| Crystal | Symmetry | System | Functional | Remark | Result |
|---|---|---|---|---|---|
| dirubidium chromate (Rb$_2$CrO$_4$) | Pnma | electrons as charge carriers | HSE06 + spin-orbit coupling | The electrons are so heavy that they may hop rather than move in bands, which the calculation assumes | Seebeck coefficient at 300 K (doping 1e+18 per cm³) -738 μV/K; Seebeck coefficient at 300 K (doping 1e+19 per cm³) -539 μV/K; Seebeck coefficient at 300 K (doping 1e+20 per cm³) -343 μV/K; Seebeck coefficient at 300 K (doping 1e+21 per cm³) -157 μV/K |
| Nb$_7$LaO$_{19}$ | P321 | - | r²SCAN | - | electronic permittivity 5.85; ionic permittivity 66.8; refractive index 2.42; birefringence 0.035; reflectance below the gap 0.172; electronic polarisability 50.3 Å³ per formula unit |